Computed values

MnTe₂ (space group P3̄m1, No. 164) | LAK | DOS near E_F (about ±0.2 eV): 0.378 states/eV per atom | mean magnitude of the group velocity on the Fermi surface: 6.442 10⁵ m/s | spin polarization near the Fermi level: 68.59 % | maximum spin magnetic moment on a single atom: 3.713 μ_B [experimental value: MnTe2 (cubic, Pa-3): ordered moment 5 μB (for Mn, 4.2 K)]
Sr2Ca2Zn2Bi3As (space group Cm) | r2SCAN | ρ: 6.082 g/cm3 | nearest-neighbor distance averaged over all atoms: 2.921 Å | lattice parameter along the a axis: 17.89 Å | b: 4.585 Å | cell length c: 7.243 Å | β angle of the conventional unit cell: 90.36 °